| Crystal | Symmetry | System | Theory | Remark | Result |
|---|---|---|---|---|---|
| amorphous ternary oxide containing gallium and zinc in a mole ratio of 1 to 5 | - | O atom (bonded to 3 Zn; to 1 Ga and 3 Zn without the defect; 3.71 Å from the defect) at interstitial H (charge +1; as a hydroxyl; nearest metals Zn at 2.6 Å, Zn at 2.6 Å, Zn at 2.7 Å, Zn at 3.1 Å and Ga at 3.4 Å) | LAK on r2SCAN geometries | such values missed their lab check; a learned potential made the glass; includes a lasting rearrangement of the glass | quadrupole coupling C_Q of ¹⁷O 4.55 MHz |
| amorphous In-Ga oxide (In:Ga = 1:1) | - | O atom (bonded to 2 In and 1 Ga at 1.86 to 2.20 Å), defect-free, quenched sample 7 | r2SCAN | such values missed their lab check; a learned potential made the glass | quadrupole coupling C_Q of ¹⁷O 5.39 MHz; field-gradient asymmetry η 0.79 |
| AlN(101̄0) (clean surface) | - | C atom (bonded to H and 2 C, and to N of the surface) of intact adsorbed Ru(EtCp)2, coverage 0.59 per nm² | HSE06 ΔSCF on r2SCAN+rVV10 geometries | its lab check passed, but had no case like this; partly dissociated, with a bond stretched by over 18% | core-level C 1s binding energy (from the vacuum level of the adsorbate-free surface, calibrated to one measured line) 290.82 eV |
| WC | P-6m2 | dissolved In, rich limits set by the pure elements or spontaneous vacancies, ignoring other compounds | RPBE on r2SCAN geometries | the same calculation in r2SCAN missed its lab check | equilibrium activation energy of diffusion by W vacancies, from its most stable site (W-rich) 9.22 eV; equilibrium activation energy of diffusion by W vacancies, from its most stable site (C-rich) 8.82 eV |
| NH2 adsorbed on bare Ni(100) | - | coverage 1.04 per nm², intact | RPBE | - | shortest bond from adsorbate N to surface Ni 1.93 Å |
| Si–N bond cleavage by aqueous HF₂⁻ in the silicon nitride cluster model Si(OH)₃-NH₂ | - | 1 further explicit water, etchant at 1 mol/L, an alternative to the lowest path found, associative path | r2SCAN-D4/SMD//B3LYP-D4 | this method missed its lab check; with so few waters the barrier may be far off; ωB97M-V's Si-N barriers are far below those from measured etch rates | Gibbs energy barrier at 25 °C (largest rise from the reactants or any minimum reached first) 38.0 kJ/mol |
| the reaction O2* → 2 O* on Rh(111) precovered with 1.3 hfac per nm² | - | 1.57 nm² cell, hfac: hexafluoroacetylacetonate | RPBE//rev-vdW-DF2 | not checked against measurements | reaction energy (each species adsorbed separately) -2.43 eV |
| short-circuited TiN(111)/wz-AlN(0001)/TiN(111) heterostructure with each electrode terminated by its Ti plane | - | 8 cation planes thick, rock-salt TiN strained to fit the film, abrupt single-domain model, with 2/3 N added for each outermost cation at its top interface, polarized toward the top interface | RPBE on r2SCAN+rVV10 geometries | not checked against measurements; includes any change in the interface's reconstruction | energy change from the stoichiometric interface (relative to N2 at 0 K, uncorrected) -1.96 eV per N added |
| tetragonal CuAl₂ (copper dialuminide) | I4/mcm | vacancy-assisted niobium migration, on Al's site, paired with a vacancy of Al | PBEsol on r2SCAN geometries | not checked against measurements | solute-vacancy binding energy (positive if they attract) 0.93 eV |
| a Si dangling bond (backed by three C) near the interface of SiO2 on the polar faces of 4H-SiC (model 3) | - | 0.6 Å into the 4H-SiC from interface 1, the Si face, (0001), of 4H-SiC against SiO2, total charge -1, reaction: Si-H + H in a bond of the channel → bare Si + H2 | HSE06 + transition-state theory with a kT/h prefactor | one path at one site in one model; the bonds that change differ from those named; this method missed its lab check | log10 of the zero-point-corrected forward rate per second (at 125 °C) -6.2; log10 of the zero-point-corrected forward rate per second (at 400 °C) 1.8; log10 of the zero-point-corrected reverse rate per second (at 125 °C) 0.6; log10 of the zero-point-corrected reverse rate per second (at 400 °C) 5.8 |
| Si₂N₂O (amorphous, surface groups per nm²: 1.7 NH₂, 3.4 OH, 3.4 NH) | - | etch step (*N)(*O)2Si(OH) + H2O(g) + H2O(g) → (*N)(*O)Si(OH)2 + *OH + H2O(g) (H2O breaking the Si-O back bond, with a second H2O as the proton's relay), at the Si that starts bonded to O at 1.62, O at 1.63, O at 1.63 and N at 1.71 Å, whose 1.63 Å bond breaks, 1.18 nm² cell | r2SCAN+rVV10 | not checked against measurements; one patch of a glass that a learned potential made; one site of one small amorphous model; the surface is metastable, as it has a lower form | co-adsorption energy of both molecules before reaction (negative if bound) -1.61 eV; reaction energy (from the separated reactants to the separated products, at the best site found) -0.34 eV |
| zinc-doped 3C-SiC (F-43m) with [Zn_C] = 7.6×10²⁰ cm⁻³ (1.56% of that sublattice) | - | periodic array of neutral dopants, at the undoped r2SCAN lattice, no spin-orbit coupling | r2SCAN | not checked against measurements | theoretical mean energy of the second-lowest majority-spin impurity band in the gap (above the valence band edge) 1.34 eV; theoretical bottom of the second-lowest majority-spin impurity band in the gap (above the valence band edge) 1.18 eV; theoretical top of the second-lowest majority-spin impurity band in the gap (above the valence band edge) 1.50 eV; filling of the second-lowest majority-spin impurity band in the gap 100 %; share on Zn of the second-lowest majority-spin impurity band in the gap 27 %; share on Zn's neighbors of the second-lowest majority-spin impurity band in the gap 27 % |
| bare monoclinic ZrO2(001) | - | Cl atom (in ClMoO2; bonded to Mo) of reacted MoO2Cl2 (split into ClMoO2 (on O and Zr) and Cl (on Zr)), coverage 0.93 per nm² | r2SCAN+rVV10 | the surface is metastable, as it has a lower form; other products may be lower | bond length Cl-Mo 2.24 Å; height above the adsorbate-free surface's top heavy atom 3.2 Å |
| ZrSiO4 | I41/amd | interstitial Ag | r2SCAN | - | Bader charge of the Ag atom (defect charge +3) 1.09 e; Bader charge of the Ag atom (defect charge +2) 0.88 e; Bader charge of the Ag atom (defect charge +1) 0.56 e; Bader charge of the Ag atom (defect charge -1) -0.23 e |
| amorphous oxide with a metal composition of In:Ga:Zn = 5:1:6 | - | Zn atom (bonded to 4 O; 2.97 Å from the defect) at interstitial H (charge +1; as a hydroxyl; nearest metals In at 2.5 Å, In at 2.6 Å, In at 2.7 Å, Ga at 2.7 Å and Zn at 3.0 Å) | HSE06 on r2SCAN geometries | such values missed their lab check; a learned potential made the glass | quadrupole coupling C_Q of ⁶⁷Zn 19.3 MHz |
| hydroxylated (001) surface of anatase TiO₂ with 4.7 terminal OH groups per nm² | - | Ti atom (in C4H13N2OTi; bonded to O and 2 N, and to O of the surface) of the adsorbed product of the step O-Ti(NMe2)3* + OH → O-Ti(NMe2)2(OH)* + NMe2 (earlier: Ti(NMe2)4 binds at O-H and loses NMe2 as HNMe2), coverage 0.78 per nm² | r2SCAN ΔSCF on r2SCAN+rVV10 geometries | its lab check passed, but had no case like this; the real surface's full reconstruction is left out; the product may have lower forms; less sure for a transition metal in a compound | core-level Ti 2p3/2 binding-energy shift (relative to the substrate's own line) -2.04 eV; initial-state part of the Ti 2p3/2 shift (relative to the substrate's own line) -2.49 eV; final-state (screening) part of the Ti 2p3/2 shift (relative to the substrate's own line) 0.45 eV |